Q: What does r²SCAN give for Sc$_{3}$FePd$_{2}$ in P4/mmm?
A: The modulus of rigidity (G) is 33.2 GPa, the modulus of elasticity is 89.6 GPa, the lateral contraction ratio ν is 0.35 and the universal anisotropy is 0.51.

Q: What does r²SCAN give for LaNi$_{2}$GeSb in P4/nmm?
A: The modulus of rigidity (G) is 35.7 GPa, the modulus of elasticity is 97.0 GPa, the lateral contraction ratio ν is 0.36 and the universal anisotropy is 1.1.

Q: What does r2SCAN+U give for MgMnSbO$_{6}$ in P$\bar{3}$1c?
A: The modulus of rigidity (G) is 34.0 GPa, the modulus of elasticity is 94.2 GPa and the universal anisotropy is 12.

Q: What does r²SCAN give for CrCo in Pm-3m?
A: The modulus of rigidity (G) is 133 GPa, the modulus of elasticity is 335 GPa, the lateral contraction ratio ν is 0.26, the mass density is 8.09 g/cm³, the bulk modulus B is 233 GPa and the universal anisotropy is 0.67.